- AgCuSb in P4/nmm: DFT (r2SCAN) lattice constant a 4.222 Å, lattice constant c 6.335 Å
- Sn3Ge2Si7 in Cm, Al substituting for Sn (next to 3 Si and 1 Sn), 16.7% Al: DFT (r2SCAN) lattice constant a 13.44 Å, lattice constant b 3.972 Å, lattice constant c 11.60 Å, mean distance from the doped site to its 4 nearest neighbours 2.506 Å, change in volume per atom -1.687 %
- AgCu2 in C2/m, Au substituting for Ag (13-fold site), 1 in 12: DFT (PBEsol) lattice constant a 3.941 Å, lattice constant b 3.933 Å, lattice constant c 15.38 Å, mean distance from the doped site to its 13 nearest neighbours 2.821 Å, change in volume per atom 0.088 %
- Y4Zn3In in R-3m: DFT (r2SCAN) lattice constant a 5.113 Å, lattice constant c 25.11 Å
- SrHOBr in P63mc, F substituting for O, 1 in 8: DFT (r2SCAN) lattice constant a 4.248 Å, lattice constant c 10.56 Å, mean distance from the doped site to its nearest neighbour 0.988 Å, change in volume per atom 2.282 %
- Y4Co3Zn in Pmm2, orthorhombic: DFT (r2SCAN) lattice constant a 3.958 Å, lattice constant b 3.963 Å, lattice constant c 11.07 Å
- Al5P4Sb in R3m, As substituting for P (site 1 of 4), 1 in 12: DFT (r2SCAN) lattice constant a 3.975 Å, lattice constant c 48.88 Å, mean distance from the doped site to its 4 nearest neighbours 2.462 Å, change in volume per atom 0.714 %
- MgCu2SiSe4 in I-42m, tetragonal: DFT (r2SCAN) lattice constant a 5.677 Å, lattice constant c 10.88 Å, density 4.693 g/cm³, mean distance to the nearest neighbour 2.365 Å, shortest distance between two atoms 2.301 Å [lab value: MgCu2SiSe4 (orthorhombic, Pmn21): density 4.676 g/cm³ (single crystal, calculated from X-ray cell)]
- La3Ru2 in R-3c, rhombohedral, Sr_La center, 1 out of 18: DFT (r2SCAN) lattice constant a 7.313 Å, lattice constant c 18.72 Å, mean distance from the doped site to its 4 nearest neighbours 3.221 Å, change in volume per atom 1.097 %
- V2PtNi8 in C2/m, monoclinic: DFT (PBEsol) lattice constant a 12.82 Å, lattice constant b 3.549 Å, lattice constant c 5.573 Å, density 10.39 g/cm³, mean distance to the nearest neighbour 2.448 Å, β of the conventional cell 104.9 °
- TiPdSi in Pnma, As substituting for Si, 1 in 16: DFT (r2SCAN) lattice constant a 6.341 Å, lattice constant b 3.773 Å, lattice constant c 7.396 Å, mean distance from the doped site to its 9 nearest neighbours 2.617 Å, change in volume per atom 0.346 %
- Mg2TeCl2 in R-3m, Sb substituting for Te, 1 in 7: r²SCAN+D3(BJ) lattice constant a 3.881 Å, lattice constant c 27.48 Å, mean distance from the doped site to its 6 nearest neighbours 2.850 Å, change in volume per atom -0.453 %
- CuIrS2 in C2/m, monoclinic: hybrid DFT (HSE06) lattice constant a 12.42 Å, lattice constant b 3.566 Å, lattice constant c 6.278 Å, density 7.874 g/cm³, mean distance to the nearest neighbour 2.276 Å, β of the conventional cell 103.9 °
- LiBa2PtO6 in Fm-3m: DFT (r2SCAN) lattice constant a 8.090 Å
- ZrNi6Si4 in P-6m2, hexagonal, Sn_Si center (6-fold site), 1 out of 12: DFT (r2SCAN) lattice constant a 6.595 Å, lattice constant c 3.616 Å, mean distance from the doped site to its 6 nearest neighbours 2.493 Å, change in volume per atom 2.569 %
- CaC2-type yttrium dicarbide: DFT (r2SCAN) lattice constant a 3.676 Å, lattice constant c 6.185 Å [lab value: a = 3.664, c = 6.169 Å (CaC2 type, 297 K, neutron diffraction)]